Computed values

compound & space group & system & method & average DOS within approximately ±0.2 eV of the Fermi level [states/eV per atom] \\
\hline
GeSiC & No. 156 & pressurized to 3 GPa & PBEsol+SOC & 0.193 \\